Al1 In1 N3 Sc1 (P3m1, trigonal) | PET-OMat-S (machine-learned potential) | volume per atom 11.0 Å³ per atom